Calculated properties

According to DFT (r2SCAN), a neutral vacant nitrogen site (Vac_N) in spinel Hf3N4 (N-rich conditions) has a formation energy of 3.66 eV.